DFT results

With r2SCAN+rVV10, we obtain for NH(CH3)2 adsorbed on clean Pt(111) (undissociated, 0.94 molecules/nm²) a shortest adsorbate–surface N–Pt distance of 2.13 Å and a largest C-N bond length change upon adsorption of 0.026 Å.